DFT results

Compound, Symmetry, Method, Result
Ru2CaSe5, Pca21, r2SCAN, volume 20.5 Å³/atom
In2CuAsS2, I-4m2, r2SCAN, net spin moment 0.00 Bohr magnetons per atom